Computed values

Compound & Space group & Functional & Result \\
\hline
Ra2P2PoS5 & P-1 & r2SCAN+D4 & ρ$_{calc}$ 5.03 g/cc \\
Y2MgZn3 & R-3m & DFT-r2SCAN & ρ$_{calc}$ 5.42 g/cc; crystal binding energy relative to isolated atoms 2.70 eV/atom; total DOS at the Fermi energy 0.604 per eV per atom \\
Li$_{3}$Ni$_{5}$O$_{8}$ & #166 & r2SCAN+U & ρ$_{calc}$ 5.33 g/cc; signed distance to the hull of all other phases (positive above) 28 meV atom⁻¹; total DOS at the Fermi energy 0.42 per eV per atom \\
NbSiCl$_{8}$ & #71 & r2SCAN+rVV10 & ρ$_{calc}$ 2.61 g/cc; signed distance to the hull of all other phases (positive above) 8 meV atom⁻¹; crystal binding energy relative to isolated atoms 3.76 eV/atom \\
TmNi2In3 & Imm2, orthorhombic & DFT-r2SCAN & ρ$_{calc}$ 9.25 g/cc; signed distance to the hull of all other phases (positive above) 162 meV atom⁻¹; total DOS at the Fermi energy 0.37 per eV per atom \\
CdFeF$_{4}$ & #31 & r2SCAN+U & ρ$_{calc}$ 4.94 g/cc \\
Na$_{2}$BeB$_{2}$O$_{5}$ & #15 & DFT-r2SCAN & ρ$_{calc}$ 2.53 g/cc; signed distance to the hull of all other phases (positive above) -14 meV atom⁻¹; crystal binding energy relative to isolated atoms 5.81 eV/atom \\
BaNi4BeAs3 & Cmcm & DFT-r2SCAN & ρ$_{calc}$ 7.23 g/cc; signed distance to the hull of all other phases (positive above) 77 meV atom⁻¹; crystal binding energy relative to isolated atoms 4.19 eV/atom; total DOS at the Fermi energy 0.58 per eV per atom \\
YMnGe & #194 & DFT-r2SCAN & ρ$_{calc}$ 5.97 g/cc; crystal binding energy relative to isolated atoms 4.33 eV/atom; total DOS at the Fermi energy 0.596 per eV per atom \\
Er$_{2}$Pd$_{5}$In & #123 & DFT-r2SCAN & ρ$_{calc}$ 11.37 g/cc; signed distance to the hull of all other phases (positive above) 88 meV atom⁻¹; total DOS at the Fermi energy 0.52 per eV per atom \\
strontium orthotellurate & #148 & DFT-PBE & ρ$_{calc}$ 4.84 g/cc; signed distance to the hull of all other phases (positive above) 9 meV atom⁻¹; crystal binding energy relative to isolated atoms 4.90 eV/atom \\
Cd2Co3O8 & C2/m & DFT-r2SCAN & ρ$_{calc}$ 6.28 g/cc; crystal binding energy relative to isolated atoms 4.19 eV/atom \\
AlSbO4 & Cmmm & DFT-r2SCAN & ρ$_{calc}$ 5.77 g/cc; signed distance to the hull of all other phases (positive above) 7 meV atom⁻¹; crystal binding energy relative to isolated atoms 5.22 eV/atom \\
CsKMnSe$_{4}$ & #9 & DFT-r2SCAN & ρ$_{calc}$ 3.73 g/cc; crystal binding energy relative to isolated atoms 3.05 eV/atom \\
Rb$_{2}$NaMnF$_{6}$ & #139 & r2SCAN+U+rVV10 & ρ$_{calc}$ 4.10 g/cc; signed distance to the hull of all other phases (positive above) -47 meV atom⁻¹ \\
La$_{5}$Ni$_{2}$Al$_{3}$ & #63 & DFT-r2SCAN & ρ$_{calc}$ 5.78 g/cc; signed distance to the hull of all other phases (positive above) 1 meV atom⁻¹; crystal binding energy relative to isolated atoms 4.39 eV/atom; total DOS at the Fermi energy 0.84 per eV per atom \\